DFT results

## hexagonal CaGa2P2(10-10) surface (space group P63/mmc)
RPBE results
DFT-RPBE adsorption energy E_ad of molecularly adsorbed N2: -0.09 eV

## trigonal TaVGeC (space group P-3m1)
DFT (r2SCAN) results
density: 10.12 g cm⁻³
ΔE vs. competing phases: 38 meV/atom
cohesive energy (E_coh): 6.54 eV atom⁻¹
density of states at the Fermi level: 0.49 per eV per atom

## Mg2Ge3O8 (space group C2/m)
HSEsol results
calculated band gap: 5.49 eV

## In3MoO7 (space group P21)
r2SCAN+U results
remark: the magnetic order is undecided
net spin moment: 0.09 Bohr magnetons per atom